First-principles data

Calculations on a Si dangling bond (backed by two O and one Ge) near the interface of SiO2 on Ge(001) (1.1 Å into the amorphous SiO2 from interface 2, total charge 0, reaction: Si• + NH3 → Si-NH2 + H) with r2SCAN (remark: one path at one site in one model; the bonds that change differ from those named; the released atom ends up bonded, not free; the products have a lower arrangement; not checked against measurements) yield an energy of the final state relative to the neutral dangling bond alone and NH3 in the gas of -0.24 eV.